r2SCAN predicts that ZrN (Fm-3m) (in tension along [111], other stresses relaxed) (remark: past the first instability in r2SCAN) has a transverse strain (perpendicular to the load and to [1-10], at 20% tensile strain) of -3.7 %, a transverse strain (perpendicular to the load and to [1-10], at 22.5% tensile strain) of -3.9 %, a transverse strain (perpendicular to the load and to [1-10], at 25% tensile strain) of -4.0 %, a transverse strain (perpendicular to the load and to [1-10], at 27.5% tensile strain) of -4.1 %, a transverse strain (perpendicular to the load and to [1-10], at 30% tensile strain) of -4.1 % and a transverse strain (perpendicular to the load and to [1-10], at 32.5% tensile strain) of -4.2 %.
PBE0-D3(BJ)//ωB97X-D3(BJ) predicts that the gas-phase dissociation Nb(tBu)Cl4 → NbCl4 + tBu (remark: not checked against measurements) has a bond dissociation energy at 0 K of 1.10 eV.
ωB97M-V//ωB97X-D3(BJ) predicts that the homogeneous gas-phase protolytic reaction between SnCl$_2$ and HI producing SnClI and HCl has a Eckart tunneling factor at the highest transition state (100 °C) of 1, a Eckart tunneling factor at the highest transition state (200 °C) of 1, a Eckart tunneling factor at the highest transition state (300 °C) of 1 and a Eckart tunneling factor at the highest transition state (400 °C) of 1.
r2SCAN gives polar orthorhombic Hf$_{0.5}$Zr$_{0.5}$O$_2$ (space group 29) with cation-site Pr at 6.25% and compensating O vacancies on 1.56% of the O sublattice (zero pressure, one Hf$_{15}$Zr$_{15}$Pr$_2$O$_{63}$ SQS) a mean static permittivity (at fixed strain) of 24.4, a static permittivity along the long axis a (at fixed strain) of 21.2, a static permittivity along b (at fixed strain) of 25.7 and a static permittivity along the polar axis c (at fixed strain) of 26.3.